First-principles data

Formula & Symmetry & System & Method & Surface energy [J/m²] \\
\hline
InGaAlSb₃ (100) & Imm2 & 6.6 Å thick film & GGA-PBEsol & 0.56 \\
matlockite-type BaFCl (100) & P4/nmm & 8.9 Å thick film & GGA-PBE & 0.37 \\